Crystal, Space group, System, Theory, Remark, Result
intermetallic Mn₂PtAg, "F222, #22", -, r2SCAN meta-GGA, -, bulk modulus K 126 GPa
six-layer hexagonal RuBaO₃, -, -, vdW-DF2, -, density of states N(E) averaged over approximately E_F ± 0.4 eV 0.676 states/eV per atom
MnSeF, "P3m1, #156", "2D form, 2L", r2SCAN+rVV10, -, total magnetic moment per atom 1.33 μ_B/atom
(11-20) AlBAs₂ surface, "R3m, #160", film thickness 9.2 Å, HISS, doubtful: it includes the strain energy of another functional's geometry, γ_surf 0.67 J m⁻²
(101) Mo₄BSi surface, "P4/mcc, #124", film thickness 7.4 Å, DFT (PBEsol), -, vacuum work function 4.36 eV
vanadium indium selenide VIn₇Se₈, "P-6m2, #187", two solute atoms near each other, r2SCAN+D3(BJ)-ATM, -, energy change ΔE on forming the pair from isolated defects 1.312 eV
SnHgTlKTe₄, "I222, #23", -, DFT (PBEsol), -, volume 31.9 Å³/atom
CaMgBi, I4/mmm, "(100) surface, 9.0 Å film", DFT-LDA, -, vacuum work function 3.31 eV
ordered Sn₀.₄₃₇₅Ge₀.₄₃₇₅Si₀.₁₂₅, "P3m1, #156", "neutral Ge vacancy (VGe) (site 7 of 7), 48-atom cell, chemical potentials of the pure elements", DFT-LDA, doubtful: it includes the strain energy of another functional's geometry, energy of formation 1.95 eV
francium iron fluoride Fr₃FeF₆, "Fm-3m, #225", "(110) surface, film thickness 13.5 Å", r2SCAN meta-GGA, -, CBM depth below vacuum 2.89 eV
Al₂Co₃WTi₂Ge, "Pm, #6", -, PET-OMat-S (machine-learned potential), doubtful: the cell and its end members may not have kept one structure, ΔE_mix vs. Amm2 Ti₂WCo₃Ge₃ and Amm2 Ti₂WCo₃Al₃ -12.46 meV atom⁻¹
intermetallic Mg₂Pt₃Ga₂, "R-3m, #166", "In dopant on a Ga site (InGa), substituted fraction x = 1/14", HISS, -, density of states N(E) averaged over approximately E_F ± 0.4 eV 0.187 states/eV per atom
indium hafnium oxide In₂HfO₅, -, "film with its surfaces parallel to the (001) planes, slab thickness of about 11 Å, indexed in the ordered cell, In atoms nearest the surface replaced with Sc", HSE06 hybrid DFT, -, computed electronic band gap 4.46 eV
iron silicide Fe₅Si, "Cmmm, #65", -, DFT (PBEsol), -, frequency of the lowest Γ-point optical mode (negative values denote imaginary frequencies) 126.2 cm^-1
HfTaSn2S8, C2/m, "Sb substituting for Sn, 1 in 4", r2SCAN+D3(BJ), -, length of lattice vector a 24.46 Å; cell length b 3.576 Å; c-axis lattice parameter 6.215 Å; average of the 6 shortest interatomic distances from the doping site 2.603 Å; per-atom volume change ΔV/V_0 0.695 %
CaBi, P63/mmc, "(10-10) surface, 4.2 Å film", r2SCAN meta-GGA, -, avg. NN distance r_NN 3.153 Å; slab thickness between the outermost nuclei 2.132 Å; minimum atomic pair distance r_min 3.153 Å
Pd3Au3Ag3In5Sn, R3, -, r2SCAN meta-GGA, doubtful: the cell and its end members may not have kept one structure, ΔE_mix vs. P3m1 PdAuAgSn₂ and P3m1 PdAuAgIn₂ -9.846 meV atom⁻¹
intermetallic Ca₂RhIr₃Sn₄, "C222, #21", "Pb dopant on a Sn site (PbSn) (site 2 of 3), substituted fraction x = 1/12", BEEF-vdW, -, density of states N(E) averaged over approximately E_F ± 0.4 eV 0.510 states/eV per atom
intermetallic Fe₅Pt₃Pd₂, "P4/mmm, #123", -, DFT (PBEsol), -, bulk modulus K 219 GPa
intermetallic Mg₅Au₆Ga, "C2/m, #12", "neutral Ga antisite on the Mg site (GaMg) (next to 8 Au, 2 Ga and 4 Mg), 24-atom cell, chemical potentials of the pure elements", HSE06 hybrid DFT, doubtful: it includes the strain energy of another functional's geometry, energy of formation 0.98 eV
intermetallic TaTiMn₄Al₂, "P4/mmm, #123", -, DFT-LDA, doubtful: it includes the strain energy of another functional's geometry, ΔE_mix vs. Fm-3m TiMn₂Al and Fm-3m TaMn₂Al -1.791 meV atom⁻¹
SrAg3Ga2, P6/mmm, "Sn substituting for Ga, 1 in 12", DFT (PBEsol), -, energy of substitution 0.15 eV
(110) intermetallic Mg₂La₈In surface, "C2/m, #12", film thickness 10.4 Å, r2SCAN meta-GGA, -, vacuum work function 2.78 eV
intermetallic SrLa₂Cu₆, "P6/mmm, #191", -, AM05, doubtful: it includes the strain energy of another functional's geometry, formation enthalpy -0.07 eV/atom